Compound  Space group  Theory  Formation energy [eV atom⁻¹]
Lu2PbF2  R-3m  r2SCAN+D3(BJ)  -2.10
ZrSn2S5Se  Cm  LDA  -0.88